Simulation summary

gas-phase dissociation Fe(OAc)2⁻ (rearranged) → Fe(OAc) + OAc⁻
functional: ωB97M-V//ωB97X-D3(BJ)
remark: not checked against measurements; a ground state's spin is unsure
E_diss at 0 K: 2.74 eV

a free-standing (-101) film of 8 cation layers cut from monoclinic (P21/c) ZrO2, with 1 H2O taken up on each face per 35 Å² cell
functional: r2SCAN+rVV10
remark: not checked against measurements
average bond length of 3-fold coordinated surface O: 2.11 angstrom
mean Bader charge qB of μ_3-O at the surface: -1.32 e
average bond length of surface OH bonded to 1 metal atom: 1.98 angstrom
average Bader charge of surface OH bonded to 1 cation: -0.65 e
average metal–OH bond length of surface μ_2-OH: 2.20 angstrom
mean Bader charge of surface μ_2-OH: -0.69 e

c-boron monophosphide, point defect Mo_B, charge -1
functional: r2SCAN + T-matrix
remark: not checked against measurements
resonance frequency for phonon scattering: 4.0 THz

single As-for-Ni substitution (site depth 3.8 Å) in Ni-terminated δ-Ni2Si(100), axes b < a < c, As relaxes off the site
functional: rev-vdW-DF2
remark: this method missed its lab check on pure metals; the clean slab may be magnetic; a host atom moved far off its site
formation energy of substitutional As on the Ni site relative to AsH3(g) − 3/2 H2(g) and ferromagnetic Ni(s): 0.99 eV

a-SiO2 (4.1 OH/nm²), reaction MoF6 → MoF5* + F* at a full inhibitor layer of (dimethylamino)trimethylsilane (bound by SiMe3(NMe2) + H* → SiC3H9* + C2H7N; 2.8 per nm²), 1.45 nm² cell, gas at 10 Pa
functional: transition-state theory on r2SCAN+rVV10
remark: not checked against measurements; from a constrained structure, not a true saddle; includes a rearrangement of the surface; one patch of a glass that a learned potential made; the product can fall back, so it assumes a further step that takes 1 s; the slab has a lower form; with estimated vibrations
common logarithm of the net per-site reaction rate in s⁻¹ at 250 °C, competition from other reactions ignored: -15.0
common logarithm of the net per-site reaction rate in s⁻¹ at 400 °C, competition from other reactions ignored: -14.4
common logarithm of the net per-site reaction rate in s⁻¹ at 550 °C, competition from other reactions ignored: -14.0

Sn–O bond cleavage in Sn(OH)3-OSn(OH)3 (a cluster model of SnO2) by HF in aqueous solution, 4 further explicit waters, etchant at 1 mol/L, a path on which the metal first binds the new group
functional: ωB97M-V/C-PCM//B3LYP-D4
remark: this method missed its lab check; the change with temperature is unreliable; the metal has fewer neighbors than in many solids, so may react far more easily than its film; the metal may hold too few waters; ωB97M-V's barriers on metals are below measured ones; forms with a further bridge, which can be much lower, were left out
lg(k/s⁻¹) per bond from Eyring theory at 80 °C and c(etchant) = 1 mol/L: 3.5

4H-SiC (space group P63mc), Zr on Si's site, 4H polytype, quasi-cubic (k) Si site, neutral
functional: HSE06 hybrid DFT
remark: from a small supercell, whose images affect the defect strongly
radial distance R of the 3 nearest C atoms from Zr: 2.09 angstrom
k_stretch(Zr–C) for the 3 nearest C atoms: 14.7 eV/Å²
distance between Zr and its 4th closest C neighbour: 2.13 angstrom
Zr–C stretching force constant for the 4th nearest C atom: 12.5 eV/Å²

amorphous InGaZnO4, Zn atom (neighbours O at 1.97, 2.09, 2.13 and 2.16 Å; H at 1.65 Å; nearest metal Zn at 3.03 Å; 1.65 Å from the defect) at an O vacancy holding one H (charge +1; as H on metal; the missing O was bonded to 2 Ga and 1 Zn; nearest metals Zn at 2.2 Å, Ga at 2.2 Å, Ga at 2.4 Å, Zn at 2.8 Å and Ga at 3.2 Å)
functional: HSE06 ΔSCF on r2SCAN geometries
remark: not checked against measurements; a learned potential made the glass; without the cell's charged background, about 0.2 eV higher per unit of positive charge
core-electron binding energy shift ΔCEBE of Zn 2p from the Zn mean in the defect-free film: -0.09 eV

bromine-doped 2H-WS2 (P63/mmc) at a doping level of 3.7×10²⁰ atoms/cm³ (1% S-site substitution), bulk layered crystal, periodic array of neutral dopants, at the undoped r2SCAN+rVV10 lattice, no spin-orbit coupling
functional: LAK on r2SCAN+rVV10 geometries
remark: not checked against measurements; its carriers are neither clearly free nor bound
total magnetic moment per dopant: 0.81 μB
local magnetic moment of Br: 0.03 μB
magnetization on the sites adjacent to Br: 0.54 μB

single Ni atom adsorbed on the bare (-111) surface of monoclinic HfO2, unreacted with the surface
functional: HSE06+D3(BJ)//r2SCAN+rVV10
remark: the same calculation in r2SCAN+rVV10 missed its lab check; rests on an intact structure that is metastable against reacting with the surface
single-atom adsorption strength relative to the gas-phase atom (higher = more strongly bound): 1.81 eV

clean TiN(100), O atom (bonded to H and C, and to Ti of the surface; donating an H bond to N) of intact adsorbed BuOH, coverage 0.86 per nm²
functional: r2SCAN on r2SCAN+rVV10 geometries
ground-state partial charge on O from Bader analysis: -1.25 e

bare bixbyite In2O3(111)
functional: r2SCAN+rVV10
remark: a thin slab's edges, which may be those of its other face
E_VBM vs. vacuum level: -6.50 eV
conduction band minimum relative to the vacuum level: -5.09 eV

TiN(001)–amorphous HfO2–TiN(001) junction with O added at an areal density of 5.2 nm⁻², Ti atom (bonded to 2 O at 1.95 to 2.00 Å and 4 N at 1.98 to 2.42 Å; 0.6 Å outside the electrode's outer plane) in a stack
functional: PBEsol ΔSCF on r2SCAN geometries
remark: atoms' shifts narrowly missed their lab check; one small model of the interface; the stack has a lower, rebuilt form
titanium 2p3/2 photoelectron binding energy Eb below the Fermi level, calibrated to one experimental reference line: 456.54 eV
Ti 2p core-level shift (CLS) with respect to the mean line inside the electrode: 1.03 eV
initial-state contribution to the Ti 2p core-level shift relative to the mean line inside the electrode: 0.97 eV
core-hole screening contribution to the Ti 2p binding energy shift from the average line position inside the electrode: 0.06 eV

initially clean Cu(100) after adsorption of 15.8 Cl atoms per nm², removal of one surface atom as CuCl2(g), 1.01 nm² cell
functional: RPBE//r2SCAN+rVV10
remark: not checked against measurements; a rebuilt layer, which a real surface needn't reach; an upper bound
removal energy at the easiest site found, with any ligands taken from the surface: 0.68 eV

gas-phase dissociative ionization e⁻ + Ta(NtBu)(NEt2) → Ta(NtBu)⁺ + NEt2 + 2 e⁻
functional: B2GP-PLYP-D3(BJ)//ωB97X-D3(BJ)
remark: not checked against measurements; a ground state's spin is unsure
thermochemical onset at 0 K: 10.66 eV

CHC adsorbed on Co(0001)
functional: rev-vdW-DF2
remark: this method missed its lab check
energy of formation from CH4(g) and H2(g): 2.36 eV

rock-salt TiN(001) / CsCl-type RuAl(110) junction, listed from the bottom up, matched at 4:3 surface cells, strained by up to 2.9%, each crystal's close-packed rows turned from the last one's by 11°
functional: r2SCAN meta-GGA
remark: an idealized interface
net charge per unit area of the bottom TiN from Bader analysis: 1.1 e/nm²
net Bader charge per unit area on the top RuAl: -1.1 e/nm²

(2×1) reconstruction of clean Si(001), band of the scissor of PH2 bonded to Si (one mode per cell) at the reacting site after the step PH3(g) → PH2* + H* (at the two atoms of one dimer (bare Si and bare Si)), 2.4 nm² cell
functional: DFT (PBEsol)
remark: the product may have lower forms
vibrational frequency in the harmonic approximation: 1023 cm-1

wurtzite AlN:In with 25% cation substitution and In columns running along the c axis, stress-free, Al36In12N48 cell
functional: DFT (PBEsol)
remark: the same calculation in r2SCAN+rVV10 missed its lab check
optical dielectric constant normal to the c-axis: 5.24
high-frequency relative permittivity ε∞ along c: 5.47

V_O in a-In-Ga-O (In:Ga = 1:5), 180-atom sample no. 4, Fermi level at the conduction band minimum, against ½O2
functional: HSE06 hybrid DFT
remark: a learned potential made the glass; not checked against measurements; corrected for the glass's own relaxation
E_form,min + E_mig (long-range), charge +2: 4.24 eV

amorphous mixed oxide of indium, gallium and zinc in the atomic proportions 2:1:2, O atom (bonded to 1 In, 1 Ga and 1 Zn; 3.32 Å from the defect) at interstitial H (charge -1; as a hydroxyl; nearest metals Ga at 2.5 Å, Ga at 2.6 Å, Zn at 2.7 Å, Zn at 2.7 Å and Zn at 3.0 Å)
functional: HSE06 on r2SCAN geometries
remark: such values missed their lab check; a learned potential made the glass; it may ionize in a larger cell; metals trap two of the electrons, and in HSE06 such forms are almost never as stable as charge +1; includes a lasting rearrangement of the glass
nuclear quadrupole coupling constant C_Q of ¹⁷O: 6.09 MHz

Al3Sc (space group Pm-3m), interstitial Cl
functional: r2SCAN meta-GGA
remark: not checked against measurements; a host atom left its site as it relaxed; may not be converged with the cell's size
formation energy above that of the most favorable Cl site, at the Al-rich extreme where the formation energy of a native defect falls to zero: 2.50 eV
formation energy above that of the most favorable Cl site, at the Sc-rich extreme where the formation energy of a native defect falls to zero: 2.59 eV
relative formation energy of Cl (most stable site = 0) at chemical potentials midway between the two limits: 2.16 eV

amorphous Ga2O3, O atom (neighbours Ga at 1.88 Å (which has 4 O), Ga at 1.89 Å (4 O), Ga at 1.95 Å (5 O); 1.97 Å from the defect) at an O vacancy (charge +2; the missing O was bonded to 2 Ga; nearest metals Ga at 2.4 Å, Ga at 2.7 Å, Ga at 3.0 Å, Ga at 3.3 Å and Ga at 3.5 Å)
functional: LAK ΔSCF on r2SCAN geometries
remark: not checked against measurements; a learned potential made the glass; without the cell's charged background, about 0.2 eV higher per unit of positive charge
core-electron binding energy shift ΔCEBE of O 1s from the O mean in the defect-free film: 0.74 eV

zinc-blende Si0.5Ge0.5 (space group F-43m), C_Si–V_Si center, an ordered alloy, net spin 0 μB at charge 0 and 1 μB at charge -1
functional: r2SCAN meta-GGA
remark: the same atoms are lower as another defect; the spin is unsure; such energies were too low in their lab check
vertical luminescence energy for conduction-band electron capture, initial defect charge 0: 0.43 eV
vertical photoionization energy for electron emission from charge state -1: 0.62 eV
photon energy of vertical emission on hole capture at charge -1, if radiative: 0.15 eV
optical ionization energy (vertical) for hole detrapping from charge 0: 0.35 eV